Computed values

Si (space group Fd-3m), positive (interstitial-type) Frank partial with an Hf interstitial, Burgers vector 1/3⟨111⟩, line along ⟨110⟩, fault plane (111), core structure: 5/7 ring, with every atom fourfold, one defect per 15.4 Å of line by HSE06 on r2SCAN geometries (remark: not checked against measurements) -> most stable charge state at the dislocation core with the Fermi level at mid-gap 0.00 e, stable q (bulk site, E<sub>F</sub> − E<sub>V</sub> = E<sub>g</sub>/2) 1 e, charge transition level ε(+1/0) at the dislocation core, relative to the bulk VBM 0.38 eV, charge transition level ε(+3/+2) in the bulk, relative to the VBM 0.07 eV, charge transition level ε(+2/+1) in the bulk, relative to the VBM 0.25 eV, charge transition level ε(+1/0) in the bulk, relative to the VBM 0.95 eV
additional gallium atom in the amorphous ZrO<sub>2</sub> matrix, E<sub>F</sub> at midgap by HSE06 on r2SCAN geometries (remark: not checked against measurements; a learned potential made the glass) -> charge state with the lowest formation energy 3 e
additional tungsten atom in the amorphous Ga<sub>2</sub>O<sub>3</sub> matrix, E<sub>F</sub> at midgap by HSE06 on r2SCAN geometries (remark: not checked against measurements; a learned potential made the glass; a higher charge may be more stable; charge or spin leaves the guest in some cells) -> charge state with the lowest formation energy 5 e
an extra Bi atom in hydrogenated amorphous silicon nitride (SiN:H) with 20% H, Fermi level at mid-gap by r2SCAN+rVV10 on r2SCAN geometries (remark: not checked against measurements; the glass is a bond-switching model; no lower charge was tried) -> charge state with the lowest formation energy 0.00 e
an extra Co atom in amorphous SrTiO3, Fermi level at mid-gap by PBEsol on r2SCAN geometries (remark: not checked against measurements; a learned potential made the glass) -> charge state with the lowest formation energy 2 e
interstitial Co solute atom in hydrogenated amorphous silicon carbonitride SiCN:H (21% H), E<sub>F</sub> at midgap by r2SCAN+rVV10 on r2SCAN geometries (remark: not checked against measurements; the glass is a bond-switching model; the guest binds to a flaw of the glass in some cells) -> charge state with the lowest formation energy 0.00 e
SiC (space group F-43m), S_C at the C core of the 30° Shockley partial dislocation, Burgers vector 1/6⟨112⟩, line along ⟨110⟩, glide plane (111), core structure: glide set, with its core atoms paired along the line, one defect per 12.3 Å of line by HSE06 on r2SCAN geometries (remark: not checked against measurements) -> most stable charge state at the dislocation core with the Fermi level at mid-gap 1 e, stable q (bulk site, E<sub>F</sub> − E<sub>V</sub> = E<sub>g</sub>/2) 2 e, charge transition level ε(+2/+1) at the dislocation core, relative to the bulk VBM 0.90 eV, charge transition level ε(+1/0) at the dislocation core, relative to the bulk VBM 1.31 eV
an extra Rh atom in amorphous Ta3N5, Fermi level at mid-gap by r2SCAN+rVV10 on r2SCAN geometries (remark: not checked against measurements; a learned potential made the glass) -> charge state with the lowest formation energy 3 e
additional nickel atom in the amorphous Nb<sub>2</sub>O<sub>5</sub> matrix, E<sub>F</sub> at midgap by r2SCAN (remark: not checked against measurements; a learned potential made the glass) -> charge state with the lowest formation energy 2 e
InP (space group F-43m), V_P at the P core of the perfect 60° dislocation, Burgers vector 1/2⟨110⟩, line along ⟨110⟩, glide plane (111), core structure: glide set, with a 5/7 ring and a single period, one defect per 16.7 Å of line by HSE06 on r2SCAN geometries (remark: not checked against measurements) -> lowest-formation-energy charge state in the dislocation core, E<sub>F</sub> − E<sub>V</sub> = 63% of E<sub>g</sub> 1 e, lowest-formation-energy charge state in the bulk crystal, E<sub>F</sub> − E<sub>V</sub> = 63% of E<sub>g</sub> 1 e, charge transition level ε(+3/+1) in the bulk, relative to the VBM 0.28 eV, charge transition level ε(+1/-1) in the bulk, relative to the VBM 1.07 eV
GaAs (space group F-43m), zinc replacing gallium at the arsenic core of the Lomer edge dislocation, Burgers vector 1/2⟨110⟩, line along ⟨110⟩, glide plane (001), core structure: 5/7 ring, one defect per 16.0 Å of line by HSE06 on r2SCAN geometries (remark: not checked against measurements; the crystal between the cell's cores is strongly sheared) -> lowest-formation-energy charge state in the dislocation core, E<sub>F</sub> − E<sub>V</sub> = 47% of E<sub>g</sub> -1 e, lowest-formation-energy charge state in the bulk crystal, E<sub>F</sub> − E<sub>V</sub> = 47% of E<sub>g</sub> -1 e
added magnesium atom in amorphous silicon oxycarbide with 9% C and no H, E<sub>F</sub> at midgap by PBEsol on r2SCAN geometries (remark: not checked against measurements; the glass is a bond-switching model; no lower charge was tried) -> charge state with the lowest formation energy 0.00 e
additional calcium atom in the amorphous Zr<sub>2</sub>Al<sub>2</sub>O<sub>7</sub> matrix, E<sub>F</sub> at midgap by PBEsol on r2SCAN geometries (remark: not checked against measurements; a learned potential made the glass) -> charge state with the lowest formation energy 2 e
an extra Mn atom in amorphous Al2O3, Fermi level at mid-gap by HSE06 on r2SCAN geometries (remark: not checked against measurements; a learned potential made the glass) -> charge state with the lowest formation energy 2 e
Ge (space group Fd-3m), S on Ge's site at the 30° Shockley partial, Burgers vector 1/6⟨112⟩, line along ⟨110⟩, glide plane (111), core structure: glide set, with its core atoms paired along the line, one defect per 16.1 Å of line by HSE06 on r2SCAN geometries (remark: not checked against measurements; an electronic state is unsure) -> most stable charge state at the dislocation core with the Fermi level at mid-gap 0.00 e, stable q (bulk site, E<sub>F</sub> − E<sub>V</sub> = E<sub>g</sub>/2) 1 e, charge transition level ε(+2/+1) in the bulk, relative to the VBM 0.33 eV, charge transition level ε(+1/0) in the bulk, relative to the VBM 0.44 eV
an extra Ir atom in amorphous SiOₓ with x = 1.5, Fermi level at mid-gap by r2SCAN+rVV10 on r2SCAN geometries (remark: not checked against measurements; the glass is a bond-switching model; no lower charge was tried) -> charge state with the lowest formation energy 0.00 e